Calculations on a C atom (in C11H24N3Zr; bonded to 3 H and N; one of 6 alike) of reacted ZrCp(NMe2)3 (turned into C11H24N3Zr (with H from the slab, on Ga and O)) on amorphous InGaZnO4 with a surface OH density of 6.9 nm⁻² (adsorbate coverage of 0.86 per nm²) with HSE06 ΔSCF on r2SCAN+rVV10 geometries (remark: its lab check passed, but had no case like this; one small patch, and a learned potential made the glass; the surface is metastable, as it has a lower form; other products may be lower) yield a C 1s binding energy (referenced to the vacuum level of the adsorbate-free surface, calibrated to one measured line) of 291.22 eV. Calculations on polar orthorhombic Hf0.5Zr0.5O2 (space group 29) with cation-site Zn at 3.12% and compensating O vacancies on 1.56% of the O sublattice ((001) film, 0% biaxial strain, Zr16Hf15ZnO63 SQS cell, single domain, axis 1 = long axis, axis 3 ∥ P (fluorite reference)) with r²SCAN (remark: not checked against measurements) yield a d33,f (clamped film, out-of-plane) of -3.18 pm/V. With ωB97M-V without VV10//ωB97X-D3(BJ), we obtain for gaseous Pt(MeCp)Me3 (name: trimethyl(methylcyclopentadienyl)platinum) (remark: not checked against measurements) a rotationally averaged electronic polarisability in the static limit of 21.7 Å^3. Calculations on N-doped amorphous In-Zn-O (one N_O, In:Zn = 1:2) (on a fourfold-coordinated O site with Zn (1.95, 1.98 Å) and In (2.17, 2.28 Å) neighbors in the defect-free host) with HSE06 (relaxed in HSE06) (remark: a learned potential made the glass; not checked against measurements, and a related check on crystals missed; one site in one model) yield a (+1/0) CTL below the CBM of 0.60 eV, a (0/-1) CTL below the CBM of 0.17 eV, a (+1/-1) CTL above the VBM of 1.69 eV, a (+1/0) CTL above the VBM of 1.47 eV and a (0/-1) CTL above the VBM of 1.90 eV. Calculations on the band of the rock of CH3 bonded to C (mixed with the C-C stretch of CH3 bonded to C; the highest in wavenumber of 4 such; 4 modes per cell) at the reacting site after the step Hf(NEtMe)4 → Hf(NEtMe)3* + NEtMe* on bare α-quartz SiO2(0001), closed by siloxane bridges (cell covering 1.4 square nanometres) with r2SCAN+rVV10 (remark: such values missed their lab check in r2SCAN+rVV10; the product may have lower forms) yield an intensity-weighted centroid of the harmonic frequencies of 1078 cm^-1 and a harmonic band position after H → D exchange of 896 cm^-1. With LAK on r2SCAN geometries, we obtain for an In atom (bonded to 4 O; 3.36 Å from the defect) at interstitial H (charge -1; as H on metal; nearest metals In at 1.9 Å, In at 1.9 Å, In at 3.0 Å, In at 3.1 Å and In at 3.4 Å) in amorphous In-Zn mixed oxide with a molar In-to-Zn ratio of 2:1 (remark: such values missed their lab check, which had only other elements; a learned potential made the glass; the structure isn't a minimum in HSE06; usually not the lowest form at this charge) a QCC C_Q for In-115 of -229 MHz. With HSE06 on r2SCAN+rVV10 geometries, we obtain for Sr-doped tetragonal (P42/nmc) ZrO2 with Sr on 6.25% of cation sites and compensating vacancies on 3.12% of O sites (-2% biaxial strain relative to the polar phase's (111) plane, lowest-energy orientation for this phase, one Zr30Sr2O62 SQS cell) (remark: not checked against measurements; the tetragonal cell is distorted, and is tetragonal only on average) a calculated bandgap energy (counting any defect levels) of 5.59 eV. Calculations on the bimolecular gas-phase exchange HfF4 + Si2H6 → HfHF3 + SiH3SiH2F with ωB97M-V//ωB97X-D3(BJ) yield a κ_Eckart (highest TS, 100 °C) of 1, a κ_Eckart (highest TS, 200 °C) of 1, a κ_Eckart (highest TS, 300 °C) of 1 and a κ_Eckart (highest TS, 400 °C) of 1. Calculations on the reaction H2* → 2 H* on Ru(0001) precovered with 2.0 tmm per nm² (1.02 nm² cell, tmm: trimethylenemethane) with harmonic transition-state theory on r2SCAN+rVV10//rev-vdW-DF2 (remark: the same calculation in rev-vdW-DF2 missed its lab check on clean surfaces' barriers) yield a log10 of the backward rate constant in site⁻¹ s⁻¹ at 300 °C and unit coverages of 6.2 and a log₁₀ of the reaction probability per gas-surface collision at 300 °C, without blocking by the layer of 0.0. With rev-vdW-DF2, we obtain for a bilayer of α-In2Se3 (fourfold side down) on α-In2Se3 (fourfold side up) sliding from AcBbA BaAcB to AcBbA CbBaC stacking (stacking notation starts at the bottom, capitals mark anions) (remark: not checked against measurements; sensitive to the choice of valence shells; a change to the β form may be easier than sliding) a sliding barrier (out of AcBbA CbBaC stacking) of 26.33 meV per unit cell, a sliding barrier per area (out of AcBbA CbBaC stacking) of 1.848 meV/Å² and a sliding barrier (out of AcBbA BaAcB stacking) of 15.79 meV per unit cell. Calculations on the gas-phase reaction TaCl4(NEt2) → TaCl4(NHEt) + C2H4 with ωB97M(2)//PBE0-D3(BJ) (remark: not checked against measurements) yield a reaction enthalpy at 298 K of 87.0 kJ/mol. Calculations on P_Ga in monoclinic Ga2O3 (most favourable atomic arrangement for each defect charge) with HSE (remark: not checked against measurements) yield an algebraically smallest eigenvalue of P_ij, the elastic dipole tensor, in the +2 charge state with E_F at the valence-band edge (positive if the crystal expands) of -4.7 eV, an intermediate principal value of the force dipole tensor (elastic dipole, positive for dilation of the crystal) in the +2 charge state, E_F at the valence band top of -3.8 eV and a P_1 in the +2 charge state for E_F = E_v (elastic dipole principal values ordered P_1 ≥ P_2 ≥ P_3, positive for dilatation of the crystal) of 0.7 eV. Calculations on a surface Ru atom (bonded to 6 Al and 4 Ru, and to Cl of the adsorbate; 0.1 Å above the adsorbate-free surface's top heavy atom; one of 2 alike) beside reacted SiH2Cl2 (split into ClSi (on Ru), 2 × H (on Ru) and Cl (on Al and Ru)) on bare RuAl(110) surface (adsorbate coverage of 1.00 per nm²) with r2SCAN+rVV10 (remark: other products may be lower) yield a min. Ru-Al bond distance of 2.52 angstrom, a longest Ru–Al bond length of 2.66 angstrom, a shortest Ru-Ru bond distance of 2.95 angstrom, an upper end of the Ru–Ru bond-length range of 3.03 angstrom and a Ru–Cl bond length to the adsorbate of 2.48 angstrom. With RPBE, we obtain for the Si adatom on Si-terminated W5Si3-type W5Si3(101) (most stable rearrangement of the surface atoms found with 1×1 periodicity) (remark: the same calculation in r2SCAN missed its lab check on pure metals' adatoms; a lower form of the defect may exist; uses lower magnetic states in which it wasn't relaxed) a migration barrier along [-1-11] of 1.09 eV and a diffusion activation energy parallel to [-1-11], including the defect formation energy, for the stoichiometric crystal at 300 °C of 1.42 eV. With harmonic transition-state theory on RPBE//rev-vdW-DF2, we obtain for OSiO(ads) → SiO(ads) + O(ads) on Al-terminated Al3Ti(110) (remark: the surface itself rearranges) a decadic logarithm of the forward rate coefficient in s⁻¹ at 200 °C of 9.6, a decadic logarithm of the forward rate coefficient in s⁻¹ at 300 °C of 10.3 and a decadic logarithm of the forward rate coefficient in s⁻¹ at 400 °C of 10.8. Calculations on interfacial B in the Cu(111)/N-TiN(111) coincidence interface (N-terminated TiN) (area per solute 0.66 nm², supercell with 4:3 surface cells, rotation angle 30°, in-plane strains in TiN of -2.4% and -2.4%) with GGA-PBEsol (remark: the same calculation in r2SCAN missed its lab check; an idealized interface, with no sites tried inside the TiN) yield a change in Griffith work of interfacial separation per solute atom (Rice-Wang, negative if embrittling), solute on the TiN fracture surface of -2.31 eV.